First-principles data

We ran r2SCAN+rVV10 on the (10-10) surface of La3P2Te (space group P-3m1) (ending in half a plane of LaTe over LaP) and found that its work function is 3.0 eV.
When an YScZnGa(111) slab (space group F-43m, #216) (terminated by a half layer of Zn over Y) is calculated with DFT (r2SCAN), the work function is 3.5 eV.
We ran DFT (r2SCAN) on a HfZrO(010) slab (space group P2<sub>1</sub>/c, #14) (terminated by HfZr over HfZr) and found that its work function is 3.3 eV.
We ran DFT (r2SCAN) on a Ti<sub>2</sub>Sn<sub>3</sub>(010) slab (space group Cmce, #64) (terminated by Sn over Ti, Sn, Ti, Sn and Sn) and found that its work function is 4.4 eV.
We ran DFT (r2SCAN) on a ZrTi<sub>2</sub>N(100) slab (space group Cmmm, #65) (terminated by ZrTi<sub>2</sub>N over ZrTi<sub>2</sub>N) and found that its work function is 4.2 eV.
When a LaRhSi(111) slab (space group P2<sub>1</sub>3, #198) (terminated by La over Si) is calculated with DFT (r2SCAN), the work function is 3.7 eV.
When a Sr<sub>2</sub>Pt<sub>2</sub>Ge(111) slab (space group Fdd2, #43) (terminated by SrPt over Sr) is calculated with DFT (r2SCAN), the work function is 2.7 eV.
When an YIrIn<sub>5</sub>(001) slab (space group P4/mmm, #123) (terminated by YIn over 2 In) is calculated with DFT (r2SCAN), the work function is 3.6 eV.
When the (111) surface of NbFe4Ru (space group F-43m) (ending in 3 Fe over Nb) is calculated with DFT (r2SCAN), the work function is 4.4 eV.
We ran DFT (r2SCAN) on the (100) surface of LaMg4Pd (space group Pmma) (ending in Mg over Mg and LaMgPd) and found that its work function is 3.3 eV.
When the (110) surface of Sc5Al (space group Cmmm) (ending in half a plane of Sc over Sc and Sc) is calculated with DFT (r2SCAN), the work function is 3.1 eV.
We ran DFT (r2SCAN) on a 4H-Ge(0001) slab (terminated by Ge over Ge, pattern: 1 of 2 that end so) and found that its work function is 4.8 eV. In experiments on Ge (diamond, Fd-3m), the work function is 4.56 eV (293 K, photoelectric).
We ran r2SCAN+rVV10 on a CaSb<sub>2</sub>(10-1) slab (space group P2<sub>1</sub>/m, #11) (terminated by Sb over Ca) and found that its work function is 3.5 eV.
We ran DFT (r2SCAN) on the (0001) surface of Mg23Al30 (space group R-3) (ending in 3 Al over 6 Mg) and found that its work function is 3.7 eV.
When a LaRu<sub>2</sub>B<sub>2</sub>(010) slab (space group Fddd, #70) (terminated by B over LaRu<sub>2</sub>) is calculated with DFT (r2SCAN), the work function is 3.9 eV.
When an Al<sub>7</sub>C<sub>3</sub>N<sub>3</sub>(10-11) slab (space group P6<sub>3</sub>mc, #186) (terminated by Al over N) is calculated with DFT (r2SCAN), the work function is 3.8 eV.
When a Ti<sub>4</sub>NiC<sub>2</sub>(010) slab (space group Cmcm, #63) (terminated by 2 Ti over Ti) is calculated with DFT (r2SCAN), the work function is 3.8 eV.
We ran DFT (r2SCAN) on the (10-10) surface of TaN (space group P-62m) (ending in TaN over Ta) and found that its work function is 3.7 eV. Measurements on TaN (phase not stated) find a work function of 4.3 eV (film, approximate, gate metal).
When a Sr<sub>2</sub>Mn<sub>3</sub>Bi<sub>2</sub>O<sub>2</sub>(112) slab (space group I4/mmm, #139) (terminated by Sr over Bi) is calculated with DFT (r2SCAN), the work function is 3.4 eV.
We ran DFT (r2SCAN) on the (001) surface of MoCo3Al2 (space group P4/mmm) (ending in Al over Co) and found that its work function is 4.1 eV.
We ran DFT (r2SCAN) on a Sc<sub>2</sub>Ge<sub>3</sub>(011) slab (space group Immm, #71) (terminated by a half layer of Ge over Sc) and found that its work function is 4.2 eV.
When a Ca<sub>3</sub>Au<sub>2</sub>Ga<sub>4</sub>(001) slab (space group C2/m, #12) (terminated by Au over CaGa) is calculated with DFT (r2SCAN), the work function is 3.7 eV.
We ran DFT (r2SCAN) on a Ca<sub>3</sub>Zn<sub>4</sub>In<sub>2</sub>(20-1) slab (space group C2/m, #12) (terminated by Zn over Zn) and found that its work function is 3.0 eV.
When a TaWIr<sub>6</sub>(10-10) slab (space group P-6m2, #187) (terminated by 2 Ir over WIr) is calculated with DFT (r2SCAN), the work function is 5.1 eV.
We ran DFT (r2SCAN) on an A15 Mo<sub>3</sub>Ga(100) slab (terminated by Mo<sub>2</sub>Ga over Mo) and found that its work function is 4.7 eV.
We ran DFT (r2SCAN) on a NiAs-type AlP(11-20) slab (terminated by AlP over AlP) and found that its work function is 5.8 eV.
We ran DFT (r2SCAN) on the (100) surface of Heusler Pd2MnGe (space group Fm-3m) (ending in half a plane of Pd over MnGe) and found that its work function is 4.4 eV.
We ran DFT (r2SCAN) on a Sc<sub>2</sub>Zn<sub>3</sub>(001) slab (space group Cmcm, #63) (terminated by Sc<sub>2</sub>Zn<sub>3</sub> over Sc<sub>2</sub>Zn<sub>3</sub>) and found that its work function is 4.0 eV.
When a Mg<sub>13</sub>Al<sub>14</sub>(211) slab (space group Im-3m, #229) (terminated by Al over Mg<sub>2</sub>Al<sub>2</sub>) is calculated with DFT (r2SCAN), the work function is 3.8 eV.
When a La<sub>3</sub>AgZn<sub>2</sub>(001) slab (space group P4/mmm, #123) (terminated by Ag over La) is calculated with DFT (r2SCAN), the work function is 4.0 eV.
When a MoNiP(0001) slab (space group P-62m, #189) (terminated by Ni<sub>3</sub>P<sub>2</sub> over Mo<sub>3</sub>P) is calculated with DFT (r2SCAN), the work function is 4.9 eV.
We ran DFT (r2SCAN) on a Sc<sub>5</sub>NiPd<sub>4</sub>(100) slab (space group P4/mmm, #123) (terminated by 5 Sc over NiPd<sub>4</sub>) and found that its work function is 3.6 eV.